the gas-phase reaction GaH2(OiPr) → GaH3 + Me2CO was studied in ωB97M(2)//PBE0-D3(BJ) (remark: not checked against measurements), where its reaction enthalpy at 298 K equals 117.1 kJ/mol.

the gas-phase reaction BiH2(hmds) → BiH + SiMe3(NHSiMe3) (hmds: bis(trimethylsilyl)amido) was studied in ωB97M-V//PBE0-D3(BJ) (remark: not checked against measurements; spin-orbit coupling is treated only roughly), where its reaction enthalpy at 298 K equals -14.7 kJ/mol, its Gibbs energy of reaction at 298 K and 1 bar equals -62 kJ/mol, its Gibbs energy of reaction at 500 K and 1 bar equals -94 kJ/mol and its Gibbs energy of reaction at 700 K and 1 bar equals -125 kJ/mol.

the gas-phase reaction CH3C(CH2)NCCH2 → CH3CCH2 + CH2CN was studied in r2SCAN-D4//PBE0-D3(BJ) (remark: not checked against measurements), where its reaction enthalpy at 298 K equals 257.2 kJ/mol.

the gas-phase reaction Se(SiMe3)2 + HF → Se(SiMe3)F + SiHMe3 was studied in r2SCAN-D4//PBE0-D3(BJ) (remark: not checked against measurements), where its reaction enthalpy at 298 K equals 188.6 kJ/mol.

the gas-phase reaction Zr(N(CH3)2)3Cp → ZrH(N(CH3)2)2Cp + CH3NCH2 was studied in ωB97M(2)//PBE0-D3(BJ) (remark: not checked against measurements), where its reaction enthalpy at 298 K equals 179.5 kJ/mol.

the gas-phase reaction AlCl → Al + Cl was studied in ωB97M(2)//PBE0-D3(BJ) (remark: not checked against measurements), where its reaction enthalpy at 298 K equals 508.2 kJ/mol.

Within ωB97M-V//ωB97X-D3(BJ), the gas-phase reaction Hf(CH3O)3Cp + HOSiH2OSiH2OH → Hf(OSiH2OSiH2OH)(CH3O)3 + CpH (second reactant: a molecular model of a pair of neighbouring silanols; surface modeled: silica) (remark: not checked against measurements; the new group bends back onto the metal, which a surface may not allow) is found to have a reaction enthalpy at 298 K of -52.1 kJ/mol, a Gibbs energy of reaction at 100 °C and 1 bar of -39.6 kJ/mol, a Gibbs energy of reaction at 200 °C and 1 bar of -36.6 kJ/mol, a Gibbs energy of reaction at 300 °C and 1 bar of -33.4 kJ/mol and a Gibbs energy of reaction at 400 °C and 1 bar of -30.3 kJ/mol.

the gas-phase reaction CHCCHO → CHCCO + H was studied in CCSD(T)//PBE0-D3(BJ), where its reaction enthalpy at 298 K equals 378.0 kJ/mol.

Within r2SCAN-D4//PBE0-D3(BJ), the gas-phase reaction Ba(OEt)2 → Ba(OH)(OEt) + C2H4 (remark: not checked against measurements) is found to have a reaction enthalpy at 298 K of 65.1 kJ/mol.

Within ωB97M(2)//PBE0-D3(BJ), the gas-phase reaction Co(acac)2 → Co(acac)(CH3) + CH3C(O)CHCO (acac: acetylacetonate) (remark: not checked against measurements) is found to have a reaction enthalpy at 298 K of 305.1 kJ/mol.

the gas-phase reaction Ge(NEtMe)2 → GeH(NEtMe) + MeN=CHMe was studied in r2SCAN-D4//PBE0-D3(BJ) (remark: not checked against measurements), where its reaction enthalpy at 298 K equals 123.5 kJ/mol.

Within r2SCAN-D4//PBE0-D3(BJ), the gas-phase reaction Ru(MeCp)(dmpd) + H2 → Ru(dmpd)H + MeCpH (dmpd: 2,4-dimethylpentadienyl) (remark: not checked against measurements) is found to have a reaction enthalpy at 298 K of 284.3 kJ/mol.

Within PBE0-D3(BJ)//ωB97X-D3(BJ), the insertion reaction IrCl3 + SiH2 → Ir(SiH2Cl)Cl2 in the gas phase (remark: the same calculation in ωB97M-V missed its lab check on transition metals' reaction enthalpies; strong spin-orbit coupling is left out) is found to have a reaction enthalpy at 298 K of -420.8 kJ/mol.

Within ωB97M-V//ωB97X-D3(BJ), the gas-phase oxidative addition Ru(C2H5)Cp(CO) + CH3CH2I → Ru(C2H5)2CpI(CO) (remark: this method missed its lab check on transition metals' reaction enthalpies) is found to have a reaction enthalpy at 298 K of -38.1 kJ/mol, a Gibbs energy of reaction at 100 °C and 1 bar of 35.8 kJ/mol, a Gibbs energy of reaction at 200 °C and 1 bar of 55.7 kJ/mol, a Gibbs energy of reaction at 300 °C and 1 bar of 75.3 kJ/mol and a Gibbs energy of reaction at 400 °C and 1 bar of 94.7 kJ/mol.

Within PBE0-D3(BJ), the gas-phase reaction BH2N(C(CH3)(NCH(CH3)2))(CH(CH3)2) → BH2N(C(CH3)(NCH(CH3)2))(CHCH3) + CH3 (remark: not checked against measurements) is found to have a reaction enthalpy at 298 K of 306.5 kJ/mol and a reaction entropy at 298 K and 1 bar of 170 J/(mol K).

the gas-phase reaction Ta(NMe2)5 + NH3 → Ta(NH2)(NMe2)4 + HNMe2 was studied in PBE0-D3(BJ) (remark: not checked against measurements), where its reaction enthalpy at 298 K equals -4.9 kJ/mol and its reaction entropy at 298 K and 1 bar equals 42 J/(mol K).

Within r2SCAN-D4//ωB97X-D3(BJ), the gas-phase ligand exchange InF3 + SiH3N(CH3)2 → In(N(CH3)2)F2 + SiH3F (remark: not checked against measurements) is found to have a reaction enthalpy at 298 K of -48.6 kJ/mol.

Within CCSD(T)//PBE0-D3(BJ), the gas-phase reaction Pt(MeCp)Me3 + H2O → PtMe3(OH) + MeCpH (remark: not checked against measurements; a structure keeps a stray imaginary mode) is found to have a reaction enthalpy at 298 K of 166.8 kJ/mol.

Within PBE0-D3(BJ)//ωB97X-D3(BJ), the reaction of MoF5 with HCl to form MoClF4 and HF in the gas phase (remark: the same calculation in ωB97M-V missed its lab check on transition metals' reaction enthalpies) is found to have a reaction enthalpy at 298 K of -7.2 kJ/mol.

the gas-phase protolysis SiHCl3 + CH3CH(CH3)OH → SiHCl2OCH(CH3)2 + HCl was studied in ωB97M-V//ωB97X-D3(BJ), where its reaction enthalpy at 298 K equals -30.2 kJ/mol, its Gibbs energy of reaction at 100 °C and 1 bar equals -20.8 kJ/mol, its Gibbs energy of reaction at 200 °C and 1 bar equals -17.5 kJ/mol, its Gibbs energy of reaction at 300 °C and 1 bar equals -14.2 kJ/mol and its Gibbs energy of reaction at 400 °C and 1 bar equals -10.8 kJ/mol.

Within r2SCAN-D4//ωB97X-D3(BJ), the gas-phase reaction SiCl3(CH2CH2CH3) + Si(OCH3)(OSiH3)3 → SiCl2(OCH3)(CH2CH2CH3) + SiCl(OSiH3)3 (second reactant: a molecular model of a methoxy group; surface modeled: silica) (remark: not checked against measurements) is found to have a reaction enthalpy at 298 K of -5.6 kJ/mol.

the gas-phase reaction Ta(OtBu)5 → Ta(OH)(OtBu)4 + Me2C=CH2 was studied in ωB97M(2)//PBE0-D3(BJ) (remark: not checked against measurements), where its reaction enthalpy at 298 K equals 67.0 kJ/mol.

the gas-phase reaction Zn(vinyl)Cl → ZnHCl + C2H2 was studied in PBE0-D3(BJ) (remark: not checked against measurements), where its reaction enthalpy at 298 K equals 180.0 kJ/mol and its reaction entropy at 298 K and 1 bar equals 125 J/(mol K).

the gas-phase reaction Al(vinyl)Cl2 → AlHCl2 + C2H2 was studied in ωB97M-V//PBE0-D3(BJ) (remark: not checked against measurements), where its reaction enthalpy at 298 K equals 188.5 kJ/mol, its Gibbs energy of reaction at 298 K and 1 bar equals 148 kJ/mol, its Gibbs energy of reaction at 500 K and 1 bar equals 119 kJ/mol and its Gibbs energy of reaction at 700 K and 1 bar equals 90 kJ/mol.

the gas-phase reaction SbEt3 → SbHEt2 + C2H4 was studied in ωB97M(2)//PBE0-D3(BJ) (remark: not checked against measurements), where its reaction enthalpy at 298 K equals 110.9 kJ/mol.

the gas-phase oxidative addition Co(CH2CHCH2)(CO)2 + SiH2Cl2 → CoH(CH2CHCH2)(SiHCl2)(CO)2 was studied in r2SCAN-D4//ωB97X-D3(BJ) (remark: the same calculation in ωB97M-V missed its lab check on transition metals' reaction enthalpies; a species has a lower, rearranged form; the bond is only partly broken in the product), where its reaction enthalpy at 298 K equals -60.3 kJ/mol.

Within optB88-vdW//PBE0-D3(BJ), the gas-phase reaction CH3CH(CH3)OH → CH3C(CH3)OH + H (remark: not checked against measurements) is found to have a reaction enthalpy at 298 K of 376.1 kJ/mol.

Within ωB97M-V//ωB97X-D3(BJ), gas-phase abstraction from RhCl3 by CH3 to form RhCl2 and CH3Cl (remark: this method missed its lab check on transition metals' reaction enthalpies; a ground state's spin is unsure) is found to have a reaction enthalpy at 298 K of -168.4 kJ/mol, a Gibbs energy of reaction at 100 °C and 1 bar of -166.7 kJ/mol, a Gibbs energy of reaction at 200 °C and 1 bar of -165.8 kJ/mol, a Gibbs energy of reaction at 300 °C and 1 bar of -164.6 kJ/mol and a Gibbs energy of reaction at 400 °C and 1 bar of -163.2 kJ/mol.

Within ωB97M(2)//PBE0-D3(BJ), the gas-phase reaction Zr(OtBu)4 + HF → ZrF(OtBu)3 + tBuOH (remark: not checked against measurements) is found to have a reaction enthalpy at 298 K of -40.4 kJ/mol.

the gas-phase reaction CH3C(O)CHCCH2 → CH2CCHCO + CH3 was studied in CCSD(T)//PBE0-D3(BJ) (remark: not checked against measurements), where its reaction enthalpy at 298 K equals 356.8 kJ/mol.

the gas-phase abstraction MoHCp(CO)3 + OH → MoCp(CO)3 + H2O was studied in ωB97M-V//ωB97X-D3(BJ) (remark: this method missed its lab check on transition metals' reaction enthalpies), where its reaction enthalpy at 298 K equals -205.6 kJ/mol, its Gibbs energy of reaction at 100 °C and 1 bar equals -213.0 kJ/mol, its Gibbs energy of reaction at 200 °C and 1 bar equals -214.6 kJ/mol, its Gibbs energy of reaction at 300 °C and 1 bar equals -216.0 kJ/mol and its Gibbs energy of reaction at 400 °C and 1 bar equals -217.2 kJ/mol.

the gas-phase reaction Hf(MeCp)2(CH3)2 + cyclo[NHSiH2NHSiH2] → Hf(cyclo[NSiH2NHSiH2])(MeCp)2(CH3) + CH4 (second reactant: a molecular model of a silazane ring of two Si; surface modeled: silicon nitride) was studied in ωB97M-V//ωB97X-D3(BJ) (remark: not checked against measurements; a structure keeps a stray imaginary mode), where its reaction enthalpy at 298 K equals -137.0 kJ/mol, its Gibbs energy of reaction at 100 °C and 1 bar equals -121.4 kJ/mol, its Gibbs energy of reaction at 200 °C and 1 bar equals -116.1 kJ/mol, its Gibbs energy of reaction at 300 °C and 1 bar equals -110.4 kJ/mol and its Gibbs energy of reaction at 400 °C and 1 bar equals -104.5 kJ/mol.